Simulation summary

Within PBEsol, Mg at the Zn position (Mg$_{\mathrm{Zn}}$) (12-fold site) in gamma-brass Ag$_5$Zn$_8$ (1 in every 16 substituted) is found to have a ΔE$_{sub}$ of -0.3 eV.
Within MACE-MPA-0 (machine-learned potential), Ca at the Sr position (Ca$_{\mathrm{Sr}}$) in Sr$_2$ZrTiO$_6$ (I4/m, tetragonal) (1 in every 6 substituted) is found to have a ΔE$_{sub}$ of 0.2 eV.
Within r2SCAN, Si at the C position (Si$_{\mathrm{C}}$) in Y$_2$CH$_2$ (P-3m1, trigonal) (1 in every 6 substituted) is found to have a ΔE$_{sub}$ of 1.1 eV.
Within PET-OMAD-S (machine-learned potential), Mo on a lattice site (Mo$_{\mathrm{Ta}}$) in alpha-tantalum (1 in every 32 substituted) is found to have a ΔE$_{sub}$ of -0.4 eV.
Within SevenNet-0 (machine-learned potential), F at the C position (F$_{\mathrm{C}}$) (site 3 of 4) in Zr$_2$Ta$_5$C$_7$ (C2/m, monoclinic) (1 in every 21 substituted) is found to have a ΔE$_{sub}$ of -1.5 eV.
O substituting for N (site 4 of 4) in Sn3N4 (P31c) (1 in 16) was studied in r2SCAN, where its ΔE$_{sub}$ equals -2.3 eV.
N at the O position (N$_{\mathrm{O}}$) in rutile titanium dioxide (biaxial ε$_∥$ = -1.2% on (001), doping level 1/16) was studied in PBEsol, where its ΔE$_{sub}$ equals 5.0 eV.
Within PBE+D3, Cd substituting for Na in NaLi7O4 (P-43m) (1 in 4) (remark: doubtful: it includes the strain energy of another functional's geometry) is found to have a ΔE$_{sub}$ of 3.1 eV.
Zn at the Na position (Zn$_{\mathrm{Na}}$) in NaLiNb$_2$O$_6$ (R3, rhombohedral) (1 in every 4 substituted) was studied in PET-OMat-S (machine-learned potential), where its ΔE$_{sub}$ equals 1.8 eV.
Br substituting for Se (site 4 of 6) in Hf4SSe6Te (Pm) (1 in 12) was studied in SevenNet-0+D3(BJ) (machine-learned potential), where its ΔE$_{sub}$ equals -0.3 eV.
Within revPBE+D3(BJ), As at the Se position (As$_{\mathrm{Se}}$) (5-fold site) in Sb$_4$S$_3$Se$_3$ (Pmc2$_1$, orthorhombic) (1 in every 12 substituted) (remark: doubtful: it includes the strain energy of another functional's geometry) is found to have a ΔE$_{sub}$ of 1.4 eV.
Sn at the As position (Sn$_{\mathrm{As}}$) (next to 2 Ge and 1 Si) in a sheet of Ge$_3$Si$_3$P$_4$As$_2$ (1 in every 6 substituted) was studied in PET-OMat-S (machine-learned potential), where its ΔE$_{sub}$ equals 1.1 eV.
Sr at the Ba position (Sr$_{\mathrm{Ba}}$) in BaCuZnAs$_2$ (I-4m2, tetragonal) (1 in every 5 substituted) was studied in r2SCAN (remark: doubtful: it includes the strain energy of another functional's geometry), where its ΔE$_{sub}$ equals 0.3 eV.
Ge at the Sb position (Ge$_{\mathrm{Sb}}$) (4-fold site) in β-antimony tetroxide (C2/c, monoclinic) (1 in every 12 substituted) was studied in PBEsol, where its ΔE$_{sub}$ equals 1.1 eV.
Within MACE-MPA-0 (machine-learned potential), Au at the Cu position (Au$_{\mathrm{Cu}}$) in TiCuAl$_4$ (I4/mmm, tetragonal) (1 in every 4 substituted) is found to have a ΔE$_{sub}$ of -0.4 eV.
Within r2SCAN, Sn substituting for In in CuInSe2 (P-4m2) (1 in 8) is found to have a ΔE$_{sub}$ of 1.4 eV.
Within r2SCAN, Se at the P position (Se$_{\mathrm{P}}$) (site 2 of 2) in TiP-type hafnium phosphide (1 in every 16 substituted) is found to have a ΔE$_{sub}$ of 1.0 eV.
Ge at the Al position (Ge$_{\mathrm{Al}}$) in B2 nickel monoaluminide (Pm-3m, cubic) (1 in every 16 substituted) was studied in LDA, where its ΔE$_{sub}$ equals 1.0 eV.
Within WC, Ca substituting for Y in La3Y (P63/mmc) (1 in 6) (remark: doubtful: it includes the strain energy of another functional's geometry) is found to have a ΔE$_{sub}$ of 0.1 eV.
Li at the Zn position (Li$_{\mathrm{Zn}}$) in Zn$_4$SnSiO$_8$ (I-4, tetragonal) (1 in every 8 substituted) was studied in MACE-MPA-0+D3(BJ) (machine-learned potential), where its ΔE$_{sub}$ equals -0.2 eV.
Mg at the Ga position (Mg$_{\mathrm{Ga}}$) (site 2 of 5) in Ga$_5$P$_4$As (Cm, monoclinic) (1 in every 15 substituted) was studied in PBEsol, where its ΔE$_{sub}$ equals 0.7 eV.
Within PBE+D3(BJ), P substituting for S in WSSe (P-3m1) (1 in 8) is found to have a ΔE$_{sub}$ of 1.7 eV.
As substituting for Si (next to 2 Si, 4 Ti and 2 Zr) in ZrTi3Si8 (Amm2) (1 in 24) was studied in PBEsol, where its ΔE$_{sub}$ equals 0.4 eV.
Cl at the O position (Cl$_{\mathrm{O}}$) in cuprite-type silver oxide (1 in every 8 substituted) was studied in vdW-DF-cx (remark: doubtful), where its ΔE$_{sub}$ equals 1.2 eV.